Task: estimate the r2SCAN result for Ca3Mg7Pd4 (C2/m).
Answer: real part of the dielectric function at 633 nm -16 and Im(ε) at 633 nm 8.4